First-principles data

Crystal  Space group  Theory  Remark  Result
Cr1 K2 Mn1 N4  #5  DFT (r2SCAN)  -  site moments (Cr) 0.50 μB
C$_4$H$_{12}$ClP  #186  r2SCAN+rVV10 shifted to the HSE06 gap  -  refractive index at long wavelengths 1.57; electronic permittivity 2.47; refractive index at 589 nm 1.59; birefringence at long wavelengths 0.009; birefringence at 589 nm 0.010; Abbe number 53
As1 C2 Sn1 V4  #187  DFT (r2SCAN)  -  electrons per atom (filled shells, C 2p) 3.3; band centre from the Fermi level (filled shells, C 2p) -4.53 eV; electrons per atom (filled shells, As 4s) 1.6; band centre from the Fermi level (filled shells, As 4s) -12.04 eV; electrons per atom (filled shells, As 4p) 3.6; band centre from the Fermi level (filled shells, As 4p) -4.30 eV
C$_{16}$H$_{18}$ClNO$_2$S  #2  r2SCAN+rVV10  -  nearest neighbours (H–N) 1.01 Å; nearest neighbours (C–H) 1.08 Å; nearest neighbours (C–O) 1.23 Å; nearest neighbours (C–C) 1.34 Å; nearest neighbours (O–S) 1.50 Å; nearest neighbours (C–Cl) 1.83 Å
S1 Sn3 Y5  #193  DFT (r2SCAN)  metallic, and in good metals electrons carry most of the heat  bulk over shear modulus 1.37; longitudinal sound speed 4.96 km/s; transverse sound speed 3.01 km/s; mean sound speed 3.33 km/s; Debye temperature 334 K; minimum lattice thermal conductivity 0.69 W/(m K)
Cs3 Sc2 Se6 Y1  #12  r2SCAN+rVV10  -  volume 29.8 Å³ per atom
Mn2FePt  I-4m2  DFT (r2SCAN)  -  wavelength (dip in reflectance) 670 nm; reflectance (dip in reflectance) 51 %
Mo1 W2  #12  DFT (r2SCAN)  -  resistivity times mean free path along worst axis 8.99 ×10⁻¹⁶ Ω m²